Computed values

compound  space group  system  functional  remark  computed band gap [eV]  lab value
InPS3Se  P1, No. 1  uniaxial strain ∥ [001]: -3%  revTPSS  -  2.30  -
ordered Cu2Al0.5Ga0.5S3  Cm, No. 8  under biaxial strain of +1.2% in the (001) plane  MS-B86bl  -  0.00  -
Al3GaN3Sb  Cm, No. 8  -  HSE12  -  0.00  -
MgBa2O3  Immm, No. 71  -  BEEF-vdW  -  2.27  -
B2PAs  I-42d  -  DD-r2SCANH  -  1.88  -
InRaO6I  P312, No. 149  at the lattice parameters of RaAlO6I  MGGAC  -  3.99  -
hafnium(IV) nitride  C2/m, No. 12  under biaxial strain of -0.75% in the (001) plane  HSE06  -  1.86  unstrained Hf3N4 (cubic Th3P4 type, I-43d): band gap = 1.8 eV (nearly direct; spectroscopy combined with theory, soft X-ray spectroscopy)
LuSc3Zn2In2  I4mm  -  HSE06  -  0.00  -
Co3Mg2As  R-3m, No. 166  -  PBEsol+SOC  -  0.00  -
CrMnB2  Amm2, No. 38  at the lattice parameters of WCrB2  r2SCAN  -  0.00  -
alpha-gallium oxide  R-3c, No. 167  uniaxial strain ∥ [1-100]: +3%  PBEsol+D3(BJ)  -  2.64  unstrained Ga2O3 (α, corundum, R-3c): band gap = 5.1 eV
SrZnSb  P63/mmc  -  HSE06  -  0.00  -
PdTeSe  P3m1, No. 156  -  MS0  -  0.00  -
LiNaH4O2BrI  Pm, No. 6  -  DD-r2SCANH  -  6.59  -
Y2IrNi3  R-3m  -  HISS  -  0.00  -
Zn4Cu2Ag  I4/mmm, No. 139  at the lattice parameters of MgCu2Zn4  r2SCAN  -  0.00  -
GaNiPdTi  F-43m, No. 216  -  HSE12s  -  0.00  -
ZrTa3N4  P-6m2, No. 187  at the lattice parameters of Ta3NbN4  HSE06  -  0.00  -
ordered HfSn0.5Ge0.5O4  I-4m2, No. 119  -  r2SCAN+D3(BJ)-ATM  -  3.93  -
ZrHf2N  Immm, No. 71  -  HSE06  -  0.00  -
zirconium disulfide  R-3m, No. 166  at the lattice parameters of ZrSe2  r2SCAN+rVV10  -  1.50  unstrained ZrS2 (C6, P-3m1): band gap = 1.68 eV (indirect)
NbPtGa  F-43m  -  GW (G0W0@r2SCAN)  -  1.01  -
BeMgCsI5  P1, No. 1  -  r2SCAN  -  4.43  -
Cu8Ag  I4/mmm, No. 139  (001) biaxial strain, ε_∥ = +2.4%, ε_⊥ = 0  r2SCAN  -  0.00  -
TiSiC2  P-4m2  -  HSE06  -  1.54  -
PbCaAg2Br6  R3, No. 146  -  vdW-DF  -  2.70  -
CoNiS2  P-4m2, No. 115  uniaxial strain ∥ [100]: +0.5%  HSE06  doubtful: the cells may be in different spin or electronic states, so their differences needn't come from the stated change  0.00  -
InHgSc2  Fm-3m, No. 225  -  AM05  -  0.00  -
Rb3SeF  Pm-3m  -  DD-RSH-CAM  -  3.88  -
CaAl2O4  P21/m  -  HSE06  -  6.89  -
GaAlIn4P2Sb4  P1, No. 1  -  LDA  doubtful: the gap is so narrow that the bands may be crossed or inverted  0.08  -
silicon  C2/m, No. 12  uniaxial strain ∥ [100]: +1%  HLE17  -  1.17  unstrained Si (Fd-3m): band gap = 1.11 eV (300 K)